DFT (PBEsol) run on intermetallic Ta5Mo4Pt (P4/mmm, tetragonal) finished: E_form = -0.26 eV/atom
GFN1-xTB (tight binding) run on Al9Ga6As2P10Sb3 (C2, monoclinic), near configuration finished: E_int of the pair (< 0 for attraction) = 0.011 eV
r2SCAN meta-GGA run on NiPS (010) (P2_1/c, monoclinic), 10.9 Å thin film finished: density of states N(E) averaged over approximately EF ± 0.2 eV = 0.338 states/eV per atom
r2SCAN meta-GGA run on gadolinium nickel oxide (GdNi2O4) (I4_1/a, tetragonal), neutral oxygen vacancy (V_O), 28-atom supercell finished: density of states N(E) averaged over approximately EF ± 0.4 eV = 0.295 states/eV per atom, spin polarisation in the vicinity of the Fermi level = -43.50 %, total spin magnetic moment of the cell = 32 μ_B, maximum local spin moment = 6.755 μ_B